Crystal; Space group; Theory; Formation energy [eV/atom]
Al31Sn; Pm-3m; r2SCAN meta-GGA; 0.03
AlB6V2; P6/mmm; r2SCAN meta-GGA; -0.51
GaNO2Zn2; P63mc; r²SCAN+rVV10; -1.34
half-Heusler PtSbSc; F-43m; r²SCAN+rVV10; -1.29